Computed values

compound; symmetry; case; method; remark; result
[Zr(NO3)(OH)(H2O)5]²⁺ in aqueous solution; -; "dodecahedral, singlet, ligand bound by 2 O; ligand, in any protonation state: nitrate"; B3LYP-D4/C-PCM with no outer waters; -; "distance from the zirconium center to the ligand's closest coordinating oxygen 2.278 angstrom; longest bond length from Zr to the ligand's O 2.374 Å; Zr–O(hydroxo) bond length 1.962 angstrom; shortest Zr–O_w bond distance 2.223 angstrom; d_max(Zr–OH2) 2.338 angstrom"
B segregant at the N-terminated Rh(111)/WC-type TaN(0001) coincidence interface; -; site of lowest segregation energy, one solute atom per 1.00 nm², near-coincidence match of 16:13 surface cells, in-plane rotation 13.9°, misfit accommodated by straining TaN 1.5% and 1.5%; r2SCAN meta-GGA; an idealized interface, with no sites tried inside the TaN; "distance from the B solute to the nearest Rh atom 2.03 angstrom; net atomic charge of the B solute (Bader) 0.34 e; Voronoi volume of the B solute 8.4 Å3"
a-SiBCN (8 at.% H, Si28B24N54C8H10 supercell); -; reaction Si-C + HF → Si-F + H-C of one molecule with one Si-C bond, attack at Si with 2 N and 2 C nearest neighbors, breaking a typical 2.01 Å bond to C, which has 4 Si neighbors and bond angles of 91°, 115° and 117° with that bond; r²SCAN on r²SCAN+rVV10 geometries; "the same calculation in r2SCAN+rVV10 missed its lab check on reaction energies; the glass is a bond-switching model; this glass's gap and easiest reactions may be those of defects; the molecule splits at another bond first"; product-state energy with the free molecule plus empty glass as the zero of energy (negative = more stable) 0.45 eV
gas-phase dissociation TaCl3(OMe)⁻ → TaCl3 + OCH3⁻; -; -; ωB97M-V//ωB97X-D3(BJ); "not checked against measurements; spin-contaminated; a ground state's spin is unsure"; dissociation energy (T = 0 K) 4.57 eV
tetragonal (P42/nmc) ZrO2 with Ce on 6.25% of the cation sites; -; clamped to the polar phase's (001) plane at -2% biaxial strain, in its own lowest orientation, one quasi-random Zr30Ce2O64 cell; HSE06 on r²SCAN+rVV10 geometries; not checked against measurements; "highest occupied level relative to that of the polar Pca2_1 film, aligned at the anions -0.19 eV; CBO with respect to the polar Pca21 film, aligned at the anions 0.05 eV"
SrTiO3 with the perovskite structure; -; (001) film clamped to the lattice of LaNiO3, space group I4cm, pseudocubic axes a ≤ b, single domain at 0 K and fixed strain; DFT-LDA; "the same calculation in r2SCAN+rVV10 missed its lab check; seems to include a switch that may be irreversible; the cell is polar, so this may be a frozen ferroelectric's response; omits the quantum motion that keeps real SrTiO3 non-polar"; "large-signal out-of-plane permittivity over ±1 MV/cm 295; electric-field-induced polarisation at 1 MV/cm along the stiffer of the two film-normal directions 4.71 μC/cm2; electrostatic energy density stored at 1 MV/cm in the dielectrically stiffer direction along the film normal 2.23 J/cm³"
theta-Al2O3; -; nearest-neighbor V_{Al}–V_{O} pair, charge +1, spin 1, on the Al site with 4 O at a mean 1.77 Å and the O site with 3 Al at a mean 1.83 Å, about C1 symmetry, nucleus: Al with 4 O at 1.75 to 1.79 Å, 3.41 Å from the atom with the most spin; r²SCAN on HSE06 geometries; -; "quadrupole coupling constant C_Q(²⁷Al) -7.13 MHz; ∫(ρ↑ − ρ↓) dV over the atom's Voronoi cell -0.003 electrons"
gas-phase reaction Ta(CH3)3Cl2 → Ta(CH2)(CH3)Cl2 + CH4; -; -; optB88-vdW//PBE0-D3(BJ); not checked against measurements; ΔH_298K of reaction 54.1 kJ/mol
β-Si3N4(0001) bearing 6.0 NH2 groups and 6.0 NH groups per nm²; -; reaction N-H* + BCl3 → N-BCl2* + HCl (first ligand exchange), in-plane supercell area 1.50 nm²; RPBE//r²SCAN+rVV10; not checked against measurements; "binding energy before reaction (negative if bound) -0.58 eV; reaction energy ΔE, separated reactants → separated products -0.34 eV; energy of reaction from isolated reactants to adsorbed products, before any product desorbs -0.07 eV; product desorption energy -0.28 eV"
Pt2Al3; P-3m1, #164; Al_{i} defect; PBEsol + dilute-defect thermodynamics; not checked against measurements; E_f,eff (low T, stoichiometric composition) 1.24 eV
rutile TiO2 with 2 Al for Ti and 1 O vacancy in 16 formula units; -; lowest arrangement found, (101) film strained 50% of the way to the lattice of IrO2, space group Cm, the ideal rutile cell's axes; PBEsol on r²SCAN+rVV10 geometries; "not checked against measurements; the rutile cell can't hold a distortion that may lower it; functionals give different space groups; for one orientation of the dopants"; "mean Al Born charge Z* parallel to a 3.94 e; average Al Born charge Z* parallel to b 3.89 e; avg. Al Born effective charge (BEC, cc component) 3.47 e; mean Ti Born charge Z* parallel to a 5.57 e; average Ti Born charge Z* parallel to b 5.46 e; avg. Ti Born effective charge (BEC, cc component) 7.12 e"
amorphous In-Zn oxide (In:Zn = 1:1); -; "O atom (bonded to 2 In and 2 Zn; 2.78 Å from the defect) at an O vacancy (charge 0; the missing O was bonded to 2 In and 3 Zn; nearest metals Zn at 1.7 Å, In at 2.0 Å, Zn at 2.2 Å, Zn at 2.6 Å and In at 2.6 Å)"; LAK on r²SCAN geometries; "such values missed their lab check; a learned potential made the glass"; ¹⁷O quadrupolar coupling constant C_Q -2.26 MHz
bare W(110); -; "reaction [C2H3O2]* + Mo(C6H6)2 → [C2H3O2]Mo(C6H6)* + C6H6 at a full inhibitor layer of acetic acid (bound by AcOH → C2H3O2* + ½ H2; 7.4 per nm²), 1.48 nm² cell"; optB88-vdW//r²SCAN+rVV10; "not checked against measurements; a lower path may exist; a structure isn't fully relaxed; from a constrained structure, not a true saddle"; apparent activation energy relative to the separated reactants 1.93 eV
Mo; Im-3m; Mg on Mo's site at the coherent twin boundary on (112); RPBE on r²SCAN geometries; not checked against measurements; "segregation energy at the site closest to the fault plane (negative = bound) 0.029 eV; segregation energy at the lowest-energy site near the fault (negative = bound) -0.002 eV"
clean (111) surface of copper; -; "N atom (in NO; bonded to O, and to 3 Cu of the surface) of reacted FNO (split into F (on Cu) and NO (on Cu)), adsorbed at an areal density of 1.14/nm²"; r²SCAN on r²SCAN+rVV10 geometries; other products may be lower; "ground-state partial charge on N from Bader analysis -0.13 e; Bader charge on core-ionised N, counting the hole's positive charge -0.52 e; Bader electrons gained by the adsorbate upon core-hole creation (overestimates the charge transfer) 1.15"
TiSi; Pnma, #62; B bound to the Si vacancy; RPBE on rescaled r²SCAN geometries; not checked against measurements; "log10 of the vacancy concentration per host atom required to trap 50% of the B at 100 °C -46.1; log10 of the vacancy concentration per host atom required to trap 50% of the B at 400 °C -25.9; log10 of the vacancy concentration per host atom required to trap 50% of the B at 800 °C -16.5"